DFT results

Formula; System; Theory; Result
gaseous GaMe3(SMe2)⁺; doublet, cation of: (dimethyl sulfide)trimethylgallium; ωB97X-D3(BJ); "Hirshfeld spin pop. per CH3 ligand (max) 0.77; Hirshfeld spin population on the dimethyl sulfide ligand 0.01"
gaseous ZnMe2(PMe3)⁺; doublet, cation of: dimethyl(trimethylphosphine)zinc; ωB97X-D3(BJ); "Hirshfeld spin pop. per CH3 ligand (max) 0.76; spin population on PMe₃ (Hirshfeld) 0.03"
gaseous ZnMe2(PH3)⁺; doublet, cation of: dimethyl(phosphine)zinc; ωB97X-D3(BJ); "Hirshfeld spin pop. per CH3 ligand (max) 0.68; integrated Hirshfeld spin density on the phosphine ligand 0.01"
gaseous InMe2(hfac)⁺; doublet, cation of: (hexafluoroacetylacetonato)dimethylindium; ωB97X-D3(BJ); "Hirshfeld spin pop. per CH3 ligand (max) 0.74; Hirshfeld spin population on the hexafluoroacetylacetonato ligand 0.04"